First-principles data

PH3 adsorbed on bare NiO(100), coverage 0.73 per nm², intact
functional: r2SCAN+rVV10
remark: no Hubbard U
shortest bond from adsorbate P to surface Ni: 2.30 Å
largest change in P-H bond length on adsorption: -0.006 Å